Simulation summary

crystal, space group, case, functional, remark, result
gas-phase dissociative electron attachment e⁻ + MgCp(iPr) → MgCp + iPr⁻, -, -, ωB97M-V//ωB97X-D3(BJ), not checked against measurements, "Eth (thermochemical, 0 K) 2.59 eV"
TiC, Fm-3m, "K diffusion by exchange with a vacancy, substitutional on the Ti site, paired with V_Ti", DFT-r2SCAN, not checked against measurements, binding energy of the solute–vacancy pair (positive values mean binding) 4.58 eV